## cubic PuSb (space group Fm-3m), +2.25% biaxial (001) strain at constant perpendicular cell length
SevenNet-0 (machine-learned potential) results
energy relative to the unstrained cell: 12.89 meV/atom
mean in-plane stress, positive in tension: 3.022 GPa

## orthorhombic Pb3HgSe2Te2 (space group Cmmm), (010) plane strained biaxially by +2.4%
SevenNet-l3i5 (machine-learned potential) results
energy relative to the unstrained cell: 11.46 meV/atom
mean in-plane stress, positive in tension: 2.279 GPa

## CaSnC2O6 (space group R-3), +1.5% biaxial strain in the (0001) plane
r2SCAN results
energy relative to the unstrained cell: 1.779 meV/atom
mean in-plane stress, positive in tension: 1.554 GPa

## hexagonal GeSb4Te7 (space group P-3m1), +2.25% shear strain between [11-20] and [1-100]
r2SCAN+rVV10 results
energy relative to the unstrained cell: 1.572 meV/atom
shear stress: 0.700 GPa